At the GGA-PBEsol level, MgHg$_3$STe$_3$ (Pmm2) shows a R at 589 nm of 36.64 %, an index of refraction n for 589 nm light of 3.465, an extinction coefficient at 589 nm of 1.392, an index of refraction n for 193 nm light of 1.502 and an extinction coefficient at 193 nm of 2.147.
At the GGA-PBEsol level, Hf$_6$PtAl$_2$ (P$\bar{6}$2m) shows a R at 589 nm of 53.54 %, an index of refraction n for 589 nm light of 3.986, an extinction coefficient at 589 nm of 3.075 and an index of refraction n for 193 nm light of 1.538.
According to GGA-PBEsol, As4PbS8 (F-43m) (at 4.5 GPa) has a R at 589 nm of 39.38 %, an index of refraction n for 589 nm light of 4.269, an extinction coefficient at 589 nm of 0.636, an index of refraction n for 193 nm light of 1.274 and an extinction coefficient at 193 nm of 2.239.
According to r2SCAN+rVV10, CaO$_4$ (P2/m) has a R at 589 nm of 38.56 %, an index of refraction n for 589 nm light of 0.287, an extinction coefficient at 589 nm of 0.462, an index of refraction n for 193 nm light of 1.978 and an extinction coefficient at 193 nm of 0.258.
At the rev-vdW-DF2 level, TiPtO$_4$ (P2/m) shows a R at 589 nm of 34.28 %, an index of refraction n for 589 nm light of 3.688, an extinction coefficient at 589 nm of 0.686, an index of refraction n for 193 nm light of 2.284 and an extinction coefficient at 193 nm of 1.917.
At the WC level, B2 TiRu shows a R at 589 nm of 59.15 %, an index of refraction n for 589 nm light of 5.052, an extinction coefficient at 589 nm of 3.584, an index of refraction n for 193 nm light of 0.843 and an extinction coefficient at 193 nm of 2.633.
At the GGA-PBEsol level, ZrRuSi (P-62m) (+2.4% shear strain between [1-100] and [0001]) shows a R at 589 nm of 56.06 %, an index of refraction n for 589 nm light of 4.179, an extinction coefficient at 589 nm of 3.349, an index of refraction n for 193 nm light of 1.968 and an extinction coefficient at 193 nm of 1.848.
At the GGA-PBEsol level, Ga$_3$AlNP$_3$ (R3m) shows a R at 589 nm of 30.55 %, an index of refraction n for 589 nm light of 3.449, an extinction coefficient at 589 nm of 0.265, an index of refraction n for 193 nm light of 1.527 and an extinction coefficient at 193 nm of 2.723.
According to r²SCAN, Pt$_3$Ni$_3$GeSi$_2$ (I$\bar{4}$m2) (P = 6 GPa) has a R at 589 nm of 59.95 %, an index of refraction n for 589 nm light of 2.295, an extinction coefficient at 589 nm of 3.474, an index of refraction n for 193 nm light of 1.513 and an extinction coefficient at 193 nm of 1.643.
According to GGA-PBEsol, CaLaPt$_2$Ni$_6$B$_2$ (P6/mmm) ((0001) biaxial strain, ε = +2%) has a R at 589 nm of 57.83 %, an index of refraction n for 589 nm light of 3.402, an extinction coefficient at 589 nm of 3.590, an index of refraction n for 193 nm light of 1.393 and an extinction coefficient at 193 nm of 1.743.
According to r²SCAN, In$_3$Ga$_3$NSb$_5$ (Pmm2) has a R at 589 nm of 69.24 %, an index of refraction n for 589 nm light of 2.544, an extinction coefficient at 589 nm of 4.530 and an extinction coefficient at 193 nm of 2.154.
At the vdW-DF-cx level, Mg5Lu (P4/mmm) shows a R at 589 nm of 78.77 %, an index of refraction n for 589 nm light of 1.777, an extinction coefficient at 589 nm of 5.077, an index of refraction n for 193 nm light of 0.333 and an extinction coefficient at 193 nm of 1.408.
According to SG4, CaYPd$_4$Si$_2$P$_2$ (P4mm) (ε = +3% along [110], all other strain components zero) has a R at 589 nm of 47.18 %, an index of refraction n for 589 nm light of 2.692, an extinction coefficient at 589 nm of 2.599, an index of refraction n for 193 nm light of 1.839 and an extinction coefficient at 193 nm of 1.754.
According to r²SCAN, Hf$_2$Fe$_2$Zn (Immm) has a R at 589 nm of 58.58 %, an index of refraction n for 589 nm light of 3.420, an extinction coefficient at 589 nm of 3.672, an index of refraction n for 193 nm light of 1.384 and an extinction coefficient at 193 nm of 2.115.
At the OFR2 level, Zr3Pd3Al2Ga (Ama2) shows a R at 589 nm of 59.27 %, an index of refraction n for 589 nm light of 3.518, an extinction coefficient at 589 nm of 3.760, an index of refraction n for 193 nm light of 1.431 and an extinction coefficient at 193 nm of 2.021.
At the GGA-PBEsol level, V$_2$WC$_2$ (Cmc2$_1$) (remark: doubtful: two programs disagree under PBEsol) shows a R at 589 nm of 50.63 %, an extinction coefficient at 589 nm of 2.882 and an extinction coefficient at 193 nm of 2.280.